{"compound": "MgScTi", "space_group": "I4mm", "method": "DFT-PBEsol", "lowest optical-branch frequency at the BZ center (negative for an imaginary mode) [cm^-1]": 191.5, "phonon-limited in-plane resistivity ρab at room temperature [uOhm cm]": 29.53, "ρc (phonon-limited, 300 K) [uOhm cm]": 54.60, "λ": 0.256, "electronic mean free path at room temperature [nm]": 8.805}
{"compound": "CuAg2C3N3Se2S", "space_group": "Cm", "method": "BLYP+U+D3(BJ)", "hole conductivity effective mass (directional harmonic mean) [m_e]": 0.604}
{"compound": "Ti2NbMoN2", "space_group": "P4mm", "method": "DFT-PBEsol", "atomic volume [Å3/atom]": 12.1}
{"compound": "orthorhombic zirconium monogermanide", "space_group": "Cmcm", "system": "(001) biaxial strain, ε = +1.5%", "method": "DFT (LDA)", "atomic volume [Å3/atom]": 18.3}
{"compound": "monoclinic Au3NbSSe2Te", "space_group": "Cm", "method": "DFT-HSE06", "ω_max(Γ) of the simulation cell [cm^-1]": 389.6, "formation energy referenced to the R3m phases of Au3NbSe3Te and Au3NbS3Te [meV/atom]": -1.425}
{"compound": "rhombohedral As2Ga5N2Sb", "space_group": "R3m", "system": "biaxially strained by +2% in the (0001) plane, cell otherwise fixed", "method": "DFT-r2SCAN", "remark": "without LO-TO splitting", "highest phonon wavenumber at q = 0 (without LO–TO splitting) [cm^-1]": 622}
{"compound": "cubic GaNiRhSc", "space_group": "F-43m", "method": "HISS", "lowest optical-branch frequency at the BZ center (negative for an imaginary mode) [cm^-1]": 145.2}
{"compound": "HfTiSe4", "space_group": "P2/m", "system": "+2% biaxial strain in the (100) plane, other dimensions held", "method": "r2SCAN+D3(BJ)", "remark": "without LO-TO splitting", "highest phonon wavenumber at q = 0 (without LO–TO splitting) [cm^-1]": 263}
{"compound": "tetragonal Cd3Se4Sn", "space_group": "I-42m", "system": "same cell size and shape as Cd3ZnSe4", "method": "DFT-r2SCAN", "lowest optical-branch frequency at the BZ center (negative for an imaginary mode) [cm^-1]": -48.19}
{"compound": "tetragonal BaCaFP", "space_group": "P4/nmm", "method": "DFT-r2SCAN", "remark": "without LO-TO splitting", "highest phonon wavenumber at q = 0 (without LO–TO splitting) [cm^-1]": 310}
{"compound": "tetragonal ordered Ba0.8Ca0.2O", "space_group": "I4/m", "method": "DFT-r2SCAN", "hole conductivity effective mass (directional harmonic mean) [m_e]": 0.974, "ω_max(Γ) of the simulation cell [cm^-1]": 333.1}
{"compound": "orthorhombic strontium pyrotantalate", "space_group": "Cmcm", "method": "DFT-r2SCAN", "maximum first-shell bond length around strontium [Å]": 2.856}
{"compound": "KRhS2", "space_group": "P-3m1", "method": "r2SCAN+D3(BJ)-ATM", "static εr": 10.4}
{"compound": "trigonal Al2AsInP2", "space_group": "P3m1", "method": "MS1", "calculated direct band gap [eV]": 2.212}
{"compound": "Al2NP", "space_group": "R3m", "system": "-4.5% biaxial strain in the (0001) plane", "method": "DFT-r2SCAN", "remark": "without LO-TO splitting", "highest phonon wavenumber at q = 0 (without LO–TO splitting) [cm^-1]": 669}
{"compound": "orthorhombic CuPdS2", "space_group": "Pmna", "method": "DFT-HSE06", "calculated band gap [eV]": 0.00}
{"compound": "orthorhombic AgHg3", "space_group": "Cmmm", "method": "r2SCAN+SOC", "atomic volume [Å3/atom]": 21.9}
{"compound": "tetragonal Al6As5P", "space_group": "P-4m2", "system": "at 1 GPa", "method": "DFT-r2SCAN", "unit cell dimension a [Å]": 3.974, "unit cell dimension c [Å]": 16.85, "ρ [g/cm³]": 3.542, "mean distance to the closest neighbouring atom [Å]": 2.428, "smallest first-neighbour distance of arsenic [Å]": 2.441, "maximum first-shell bond length around arsenic [Å]": 2.443}
{"compound": "Ba2SeTe", "space_group": "R3m", "method": "MS0", "calculated direct band gap [eV]": 2.690}
{"compound": "tetragonal Cu2O4SiZn", "space_group": "I-4", "method": "SevenNet-l3i5 (machine-learned potential)", "E_form [eV/atom]": -1.40}
{"compound": "chalcopyrite cadmium silicon diphosphide", "system": "biaxially strained by -1.5% in the (001) plane, cell otherwise fixed", "method": "DFT-PBEsol", "total energy per atom referenced to zero strain [meV/atom]": 6.006, "average in-plane stress (tensile positive) [GPa]": -2.983}
{"compound": "trigonal PtSSe", "space_group": "P3m1", "system": "at 4 GPa", "method": "r2SCAN+D3(BJ)", "lowest optical-branch frequency at the BZ center (negative for an imaginary mode) [cm^-1]": 36.71}
{"compound": "monoclinic Ga2InSSeTe", "space_group": "Cm", "method": "DFT (LDA)", "remark": "doubtful: it includes the strain energy of another functional's geometry", "formation energy referenced to the Cm phases of InGa2Te2Se and InGa2S2Se [meV/atom]": 8.913}
{"compound": "FeGa2Te4", "space_group": "P-42m", "system": "-1.2% uniaxial strain along [001]", "method": "TM", "remark": "not the ground state", "calculated band gap [eV]": 0.00}